Calculated properties

| Compound | Case | Method | Remark | k<sub>L</sub> (T = 300 K, boundary scattering length 20 nm) [W/m·K] | k<sub>L</sub> (T = 300 K, boundary scattering length 100 nm) [W/m·K] | k<sub>L</sub> (T = 300 K, boundary scattering length 1000 nm) [W/m·K] |
|---|---|---|---|---|---|---|
| 4H-carborundum | Ti incorporated on the C sublattice, 4H polytype, hexagonal (h) C site, charge +1, 1 unpaired electron, Ti relaxed off the site, like an interstitial beside a vacancy, no free-carrier scattering, 1e20 defects/cm³, averaged over directions | HSE06 (partly with r2SCAN force constants) + T-matrix and Boltzmann transport | the same calculation in r2SCAN missed its lab check on dopants that give free carriers; the defect's scattering is probably a little low; leaves out scattering by the defect's spin or reorientation; from a small supercell, whose images affect the defect strongly | 21.3 | 40.2 | 71.7 |